r²SCAN run on barium copper gold antimonide Ba2Cu3AuSb4 (space group P-4m2) finished: barium 5p occupation number per atom = 6.0, barycentre of the filled part of the Ba 5p band referenced to the Fermi energy = -13.63 eV, copper 3d occupation number per atom = 9.8, barycentre of the filled part of the Cu 3d band referenced to the Fermi energy = -2.96 eV, gold 5d occupation number per atom = 9.7, barycentre of the filled part of the Au 5d band referenced to the Fermi energy = -4.77 eV
r²SCAN+rVV10 run on rubidium potassium platinum phosphide RbKPtP2 (space group Cmcm) finished: phosphorus 3p occupation number per atom = 3.9, DOS-weighted average of E − E_VBM over occupied P 3p states = -3.60 eV
r²SCAN+U run on sodium uranium fluoride NaUF6 (space group Fm-3m) finished: uranium 6d occupation number per atom = 1.3, DOS-weighted average of E − E_VBM over occupied U 6d states = -4.26 eV, uranium 5f occupation number per atom = 2.4, DOS-weighted average of E − E_VBM over occupied U 5f states = -2.04 eV, fluorine 2p occupation number per atom = 5.4, DOS-weighted average of E − E_VBM over occupied F 2p states = -3.44 eV
r²SCAN run on Mn-Au-Ga compound Mn2AuGa (space group P4/mmm) finished: manganese 3d occupation number per atom = 5.6, barycentre of the filled part of the Mn 3d band referenced to the Fermi energy = -3.28 eV, gold 5d occupation number per atom = 9.6, barycentre of the filled part of the Au 5d band referenced to the Fermi energy = -5.58 eV, gallium 4s occupation number per atom = 1.4, barycentre of the filled part of the Ga 4s band referenced to the Fermi energy = -6.83 eV